Calculated properties

Calculations on Y4Cu3AgSn2 in Cm with DFT (LDA) (remark: doubtful: it includes the strain energy of another functional's geometry) yield a ΔE_mix vs. Cmmm Y2Cu2Sn and Cmmm Y2Ag2Sn of 7.822 meV/atom.